At the HSE06 hybrid DFT level, H interstitial in an amorphous In-Zn mixed oxide (In:Zn = 1:3 by moles of metal) (N = 153 atoms, sample 5) (remark: a learned potential made the glass; not checked against measurements; the RPA puts such levels lower in energy) shows a level depth EC − ε(+1/-1) with each charge at its own most stable site (charge -1 limited to the hydride form) of -1.23 eV and an energy of the conduction band minimum relative to the (+1/-1) transition level, between each charge state's most favourable site of -0.81 eV.